silicon nitride (Si3N4) (#148), face: (1 1 0)
functional: r²SCAN
surface energy of the lowest termination of (110): 0.80 J/m²